Simulation summary

At the r2SCAN level, Be on Pt's site at the intrinsic stacking fault on (111) in Pt (Fm-3m) (remark: not checked against measurements; a lower structure may be missing) shows a segregation energy (on the site nearest the fault plane, negative if bound) of 0.091 eV and a segregation energy (on the lowest site near the fault, negative if bound) of -0.036 eV.
At the r2SCAN level, As on Os's site at the I2 stacking fault on (0001) in Os (P6$_{3}$/mmc) (remark: not checked against measurements; the reference site may not be converged) shows a segregation energy (on the site nearest the fault plane, negative if bound) of -0.788 eV.
At the PBEsol on r²SCAN geometries level, Fe on Au's site at the top of the slip by 1/6[11-2] on (111) in Au (Fm-3m) (remark: not checked against measurements) shows a segregation energy (on the site nearest the fault plane, negative if bound) of 0.083 eV and a segregation energy (on the lowest site near the fault, negative if bound) of 0.004 eV.
According to r2SCAN, Si on N's site at the coherent twin boundary through the cations on (111) in ZrN (Fm-3m) (remark: not checked against measurements; the reference site may not be converged) has a segregation energy (on the site nearest the fault plane, negative if bound) of -0.424 eV and a change in the fault energy per 1% of sites (estimated for a dilute random solution) of -5.6 mJ/m².
According to BEEF-vdW on rescaled rev-vdW-DF2 geometries, substitutional Sn on one Si site 0.4 Å below the Si-terminated ZrSi$_{2}$(021) surface (lattice parameters c < a < b) (remark: the same calculation in rev-vdW-DF2 missed its lab check on pure metals; reference state: not fully relaxed) has a segregation energy (from the like site 5.3 Å deep, negative if this site is favored) of -1.18 eV.
According to rev-vdW-DF2, the Nb_Co defect 0.9 Å beneath the Co/Si-terminated (100) surface of CoSi (remark: this method missed its lab check on pure metals) has a segregation energy (from the like site 4.3 Å deep, negative if this site is favored) of -1.74 eV.
According to PBEsol on r²SCAN geometries, Be on Re's site at the I2 stacking fault on (0001) in Re (P6$_{3}$/mmc) (remark: not checked against measurements; the reference site may not be converged) has a segregation energy (on the site nearest the fault plane, negative if bound) of 0.203 eV and a segregation energy (on the lowest site near the fault, negative if bound) of 0.034 eV.
At the HSE06 on r²SCAN geometries level, Mn on Ga's site at the extrinsic stacking fault on (0001) in GaN (P6$_{3}$mc) (defect charge of -1) (remark: not checked against measurements) shows a segregation energy (on the site nearest the fault plane, negative if bound, from the side of the polar fault on which the guest's energy is lower) of 0.177 eV and a segregation energy (on the lowest site near the fault, negative if bound, from the side of the polar fault on which the guest's energy is lower) of 0.003 eV.